* RhMgLa (Pnma), r2SCAN structure, axes b < a < c: r2SCAN + Boltzmann transport with a constant relaxation time (remark: this method missed its lab check on Hall coefficients for a constant mean free path; so anisotropic that a polycrystal's value can lie far from the mean) ordinary low-field Hall coefficient R_H for B ∥ a at 295 K (negative for electrons) -2.88 ×10⁻¹⁰ m³/C, weak-field ordinary Hall coefficient at 295 K with the magnetic field along the b axis -2.27 ×10⁻¹⁰ m³/C, ordinary weak-field Hall coefficient at 295 K with the field along the c axis (negative for electron-like carriers) 2.82 ×10⁻¹⁰ m³/C, direction-averaged initial slope dρ_H/dB of the ordinary Hall resistivity at 295 K (negative if electron-like) -0.775 ×10⁻¹⁰ m³/C
* AlLu2Si2 (Immm), r2SCAN structure, axes a < b < c: HSE06 + Boltzmann transport with a constant mean free path (remark: the same calculation in r2SCAN missed its lab check; so anisotropic that a polycrystal's value can lie far from the mean) ordinary low-field Hall coefficient R_H for B ∥ a at 295 K (negative for electrons) 4.38 ×10⁻¹⁰ m³/C, weak-field ordinary Hall coefficient at 295 K with the magnetic field along the b axis 5.55 ×10⁻¹⁰ m³/C, ordinary weak-field Hall coefficient at 295 K with the field along the c axis (negative for electron-like carriers) 2.39 ×10⁻¹⁰ m³/C, direction-averaged initial slope dρ_H/dB of the ordinary Hall resistivity at 295 K (negative if electron-like) 4.11 ×10⁻¹⁰ m³/C
* Ni2SrP4 (Fddd), r2SCAN structure, axes a < b < c: r2SCAN + Boltzmann transport with a constant mean free path (remark: this method missed its lab check; the bands' parts of the mean Hall coefficient nearly cancel, so unequal scattering could change even its sign) ordinary low-field Hall coefficient R_H for B ∥ a at 295 K (negative for electrons) 0.594 ×10⁻¹⁰ m³/C, weak-field ordinary Hall coefficient at 295 K with the magnetic field along the b axis -4.00 ×10⁻¹⁰ m³/C, ordinary weak-field Hall coefficient at 295 K with the field along the c axis (negative for electron-like carriers) 0.431 ×10⁻¹⁰ m³/C, direction-averaged initial slope dρ_H/dB of the ordinary Hall resistivity at 295 K (negative if electron-like) -0.993 ×10⁻¹⁰ m³/C
* YPtGe (Pnma), r2SCAN structure, axes b < a < c: HSE06 + Boltzmann transport with a constant mean free path (remark: the same calculation in r2SCAN missed its lab check; a component's sign depends on the scattering that is assumed; so anisotropic that a polycrystal's value can lie far from the mean) ordinary low-field Hall coefficient R_H for B ∥ a at 295 K (negative for electrons) 3.77 ×10⁻¹⁰ m³/C, weak-field ordinary Hall coefficient at 295 K with the magnetic field along the b axis 0.703 ×10⁻¹⁰ m³/C, ordinary weak-field Hall coefficient at 295 K with the field along the c axis (negative for electron-like carriers) 2.83 ×10⁻¹⁰ m³/C, direction-averaged initial slope dρ_H/dB of the ordinary Hall resistivity at 295 K (negative if electron-like) 2.44 ×10⁻¹⁰ m³/C
* SnCu2Te3 (Imm2), r2SCAN structure, axes a < c < b: LAK + Boltzmann transport with a constant relaxation time (remark: the same calculation in r2SCAN missed its lab check on Hall coefficients for a constant mean free path; without dispersion, so weakly bound layers or chains may lie too far apart; its Fermi surface is small, so slight doping could change this greatly; it has a gap, or nearly one, in some functional, so may be no metal; a component's sign depends on the scattering that is assumed; so anisotropic that a polycrystal's value can lie far from the mean) ordinary low-field Hall coefficient R_H for B ∥ a at 295 K (negative for electrons) -714 ×10⁻¹⁰ m³/C, weak-field ordinary Hall coefficient at 295 K with the magnetic field along the b axis -365 ×10⁻¹⁰ m³/C, ordinary weak-field Hall coefficient at 295 K with the field along the c axis (negative for electron-like carriers) -755 ×10⁻¹⁰ m³/C, direction-averaged initial slope dρ_H/dB of the ordinary Hall resistivity at 295 K (negative if electron-like) -611 ×10⁻¹⁰ m³/C
* RhZrP (Pnma), r2SCAN structure, axes b < a < c: PBEsol + Boltzmann transport with a constant relaxation time (remark: the same calculation in r2SCAN missed its lab check on Hall coefficients for a constant mean free path; the mean Hall coefficient's sign depends on the scattering that is assumed) ordinary low-field Hall coefficient R_H for B ∥ a at 295 K (negative for electrons) -106 ×10⁻¹⁰ m³/C, weak-field ordinary Hall coefficient at 295 K with the magnetic field along the b axis -52.1 ×10⁻¹⁰ m³/C, ordinary weak-field Hall coefficient at 295 K with the field along the c axis (negative for electron-like carriers) -21.7 ×10⁻¹⁰ m³/C, direction-averaged initial slope dρ_H/dB of the ordinary Hall resistivity at 295 K (negative if electron-like) -60.0 ×10⁻¹⁰ m³/C
* Al3NiY (Pnma), r2SCAN structure, axes b < a < c: PBEsol + Boltzmann transport with a constant relaxation time (remark: the same calculation in r2SCAN missed its lab check on Hall coefficients for a constant mean free path; a component's sign depends on the scattering that is assumed; so anisotropic that a polycrystal's value can lie far from the mean) ordinary low-field Hall coefficient R_H for B ∥ a at 295 K (negative for electrons) 3.66 ×10⁻¹⁰ m³/C, weak-field ordinary Hall coefficient at 295 K with the magnetic field along the b axis 3.82 ×10⁻¹⁰ m³/C, ordinary weak-field Hall coefficient at 295 K with the field along the c axis (negative for electron-like carriers) 1.29 ×10⁻¹⁰ m³/C, direction-averaged initial slope dρ_H/dB of the ordinary Hall resistivity at 295 K (negative if electron-like) 2.92 ×10⁻¹⁰ m³/C
* CdI2-type RhTe2: PBEsol + Boltzmann transport with electron-phonon scattering (remark: the same calculation in r2SCAN missed its lab check on Hall coefficients for a constant mean free path; without dispersion, so weakly bound layers or chains may lie too far apart; may not be converged) ordinary low-field Hall coefficient R_H for B ∥ a at 295 K (negative for electrons) 0.241 ×10⁻¹⁰ m³/C, ordinary weak-field Hall coefficient at 295 K with the field along the c axis (negative for electron-like carriers) 0.473 ×10⁻¹⁰ m³/C, direction-averaged initial slope dρ_H/dB of the ordinary Hall resistivity at 295 K (negative if electron-like) 0.318 ×10⁻¹⁰ m³/C, Hall mobility μ_H limited by electron-phonon scattering (T = 295 K, from orientationally averaged quantities) 1.2 cm²/(V s)